compound; space group; theory; remark; result
La6P3SeS2; #12; r²SCAN+rVV10; -; second-order elastic constant C46 -11.0 GPa
Sr3Cu2In9; #71; r²SCAN; -; formation enthalpy -0.37 eV atom⁻¹
BaCuScTeS2; #63; HSE06; -; "calculated minimum direct band gap 1.06 eV; calculated band gap with SOC 0.90 eV; calculated direct gap Eg,dir with spin-orbit coupling included 0.98 eV"
RbTlPbO3; #11; HSE06; -; calculated band gap 2.15 eV
K2Co2Cl7; #4; r²SCAN+U+rVV10; -; "energy above the convex hull 119 meV per atom; density 2.51 g/cm^3"
SnPO4; C2/m; r²SCAN; -; "P–O nearest-neighbor distance 1.50 angstrom; Sn–O nearest-neighbor distance 2.00 angstrom"
K3Na3CaI8; #166; r²SCAN+rVV10; -; cell volume per atom 39.5 Å³ per atom
FrRbI2; #166; HSE06; -; "calculated minimum direct band gap 4.69 eV; calculated band gap with SOC 4.33 eV; calculated direct gap Eg,dir with spin-orbit coupling included 4.33 eV"
Fe2Rh5Pd; #139; r²SCAN; -; "magnetic moment at the Fe site 3.40 μ_B; magnetic moment at the Pd site 0.17 μ_B"
Sc2HfTaN4; P2/m; r²SCAN; -; formation enthalpy -1.91 eV atom⁻¹
CePtCl6; #12; r²SCAN+rVV10; -; hole effective mass perpendicular to the bc plane 0.76 m0
Sr2MgSn2; C2/m; r²SCAN; -; calculated band gap with SOC 0.00 eV
PdSnSb; #14; r²SCAN; -; "average Pd Bader charge -0.60 e; average Sn Bader charge 0.53 e; average Sb Bader charge 0.07 e"
Na2TbMoO4(PO4); Ibca; r²SCAN; -; ΔE(VB1–VB2) 0.00 eV
Al2V4O9; #15; r²SCAN+U; -; "mean Bader basin volume V_Bader of Al 3.2 Å³; mean Bader basin volume V_Bader of V 7.9 Å³; mean Bader basin volume V_Bader of O 11.8 Å³"
Ca2Cu2SbP; P-6m2; r²SCAN; -; "Cu 3d electron count per atom (filled states) 9.8; copper 3d band centre (filled states only, Fermi level at zero) -3.85 eV; Sb 5s electron count per atom (filled states) 1.7; antimony 5s band centre (filled states only, Fermi level at zero) -10.49 eV; Sb 5p electron count per atom (filled states) 4.7; antimony 5p band centre (filled states only, Fermi level at zero) -3.48 eV"
CaAgZn2Al2; #164; r²SCAN; -; "optical absorption per unit volume of a small spherical particle in water between 400 and 700 nm 15 μm²/μm³; optical absorption per unit volume of a small spherical particle in water between 700 and 1350 nm 5.1 μm²/μm³"
Ba2MgSbO6; R-3m; r²SCAN; -; "N_5d(EF) of Ba in states/(eV·Ba atom) 0.041; N_5s(EF) of Sb in states/(eV·Sb atom) 0.00; N_5p(EF) of Sb in states/(eV·Sb atom) 0.007; N_2p(EF) of O in states/(eV·O atom) 0.71"
MgCo4O8; #5; r²SCAN+U; -; formation enthalpy -1.33 eV atom⁻¹
InNbO3; #148; r²SCAN + SOC; -; "SOC-induced valence-band spin splitting 0.00 meV; valence-band spin-splitting strength αv 0.00 eV Å; CB spin splitting 0.00 meV; linear spin-splitting coefficient of the conduction band 0.00 eV Å"
Ca2Pd9Sn3; #63; r²SCAN; -; resistivity × MFP, worst axis 20.7 ×10⁻¹⁶ Ω m²
Y3Ag4In2; C2/m; r²SCAN; -; "optical absorption per unit volume of a small spherical particle in water between 400 and 700 nm 28 μm²/μm³; optical absorption per unit volume of a small spherical particle in water between 700 and 1350 nm 6.1 μm²/μm³"
P4S10; #2; r²SCAN+rVV10; -; "mean Bader basin volume V_Bader of P 10.3 Å³; mean Bader basin volume V_Bader of S 30.7 Å³"
MoBe12; #139; r²SCAN; -; "main component Vzz of the EFG tensor at Mo -9.68 ×10²¹ V/m²; asymmetry parameter η of the Mo EFG tensor 0.00; magnitude of CQ(Mo) 5.15 MHz; position of the highest-frequency peak in the molybdenum NQR spectrum 1.54 MHz"
AuAsTe; #29; r²SCAN+rVV10; -; "hole effective mass along the b axis 0.27 m0; hole effective mass along a 0.36 m0; hole effective mass along the c axis 0.58 m0"
KTlPdBr6; #5; r²SCAN+rVV10; -; "average K Bader charge 0.86 e; average Tl Bader charge 1.13 e; average Pd Bader charge 0.52 e; average Br Bader charge -0.42 e"
Ca3Ag2Sn4; #12; r²SCAN; -; "optical absorption per unit volume of a small spherical particle in water between 400 and 700 nm 12 μm²/μm³; optical absorption per unit volume of a small spherical particle in water between 700 and 1350 nm 7.0 μm²/μm³"
Ag2As2Se5; C2/m; r²SCAN+rVV10; -; selenium 4p band centre (filled states only, Fermi level at zero) -3.01 eV
SmRhIn; #189; r²SCAN; -; "shear modulus 32.9 GPa; Young's modulus 89.1 GPa; Poisson ratio 0.36; density 9.35 g/cm^3; inverse volume compressibility 103 GPa; universal anisotropy 0.40"
Ca2VIr3; P63/mmc; r²SCAN; metallic, and in good metals electrons carry most of the heat; "electronic thermal conductivity from the Wiedemann–Franz law at 300 K 21 W/mK; B/G 2.65; longitudinal sound velocity 4.63 km s⁻¹; transverse elastic wave velocity vt 2.32 km s⁻¹; mean acoustic wave velocity 2.60 km s⁻¹; T_Debye 298 K; minimum lattice thermal conductivity κ_min 0.76 W/mK"
RbNiI3; #194; r²SCAN+U+rVV10; -; "hole eff. mass (ab plane) 0.86 m0; hole effective mass along the c axis 1.4 m0"
HfTa3Mn8; #156; r²SCAN; -; "dNN(Mn–Mn) 2.42 angstrom; Ta–Mn nearest-neighbor distance 2.86 angstrom; Hf–Mn nearest-neighbor distance 2.92 angstrom"